Calculated properties

At the r²SCAN+rVV10 level, monoclinic USb2O6 [No. 12] shows a net spin moment of 0.00 μ_B/atom.
According to r²SCAN+U, monoclinic Ca2TaMoO6 [No. 11] has a net spin moment of 0.00 μ_B/atom.
At the HSEsol level, orthorhombic Cu2ZnGeTe2S2 [No. 31] shows a net spin moment of 0.00 μ_B/atom.
At the r²SCAN+U level, triclinic Zn4Cr3Ti(P2O7)4 [No. 1] (remark: the magnetic order is undecided) shows a net spin moment of 0.32 μ_B/atom.
According to DFT-r2SCAN, tetragonal Fe2Ni5Ga [No. 123] has a net spin moment of 1.03 μ_B/atom.
According to DFT-r2SCAN, trigonal Pr3MgIn2 [No. 164] (remark: 4f moments left out) has a net spin moment of 0.00 μ_B/atom.
At the HSEsol level, trigonal Li2Cd2W2O9 [No. 165] shows a net spin moment of 0.00 μ_B/atom.
At the DFT-HSE06 level, hexagonal LuTa7O19 [No. 188] shows a net spin moment of 0.00 μ_B/atom.
According to r²SCAN+rVV10, Pt3CuAs8 [R-3] has a net spin moment of 0.00 μ_B/atom.
According to DFT-r2SCAN, tetragonal TcCo5Ga2 [No. 139] has a net spin moment of 1.04 μ_B/atom.
At the r²SCAN+rVV10 level, triclinic Ba3Al3N5 [No. 2] shows a net spin moment of 0.00 μ_B/atom.
According to DFT-r2SCAN, tetragonal ZrPd2Si2 [No. 139] has a net spin moment of 0.00 μ_B/atom.
According to r²SCAN+rVV10, rhombohedral Zr3GeTe3 [No. 160] has a net spin moment of 0.00 μ_B/atom.
At the r²SCAN+rVV10 level, AgCd8Zn23Te32 [P-42m] shows a net spin moment of 0.00 μ_B/atom.
According to DFT-r2SCAN, tetragonal SrS3 [No. 113] has a net spin moment of 0.00 μ_B/atom.
According to DFT-r2SCAN, tetragonal K3U2O7 [No. 139] (remark: the magnetic order is undecided) has a net spin moment of 0.00 μ_B/atom.